When Y2NiAl4Si2 (I4/mmm) is calculated with DFT (PBEsol) (remark: doubtful), the DOS near E<sub>F</sub> (about ±0.2 eV) is 0.352 states/eV per atom.